DFT results

Within OFR2, Ge<sub>2</sub>W in I4/mmm (under biaxial strain of -2% in the (001) plane) is found to have a D(E) averaged from about 0.2 eV below to about 0.2 eV above E<sub>F</sub> of 0.285 states/eV per atom, a Fermi velocity averaged over the Fermi surface of 4.827 10⁵ m/s, a strain energy per atom of 18.06 meV atom⁻¹ and an average in-plane stress (tensile positive) of -8.925 GPa.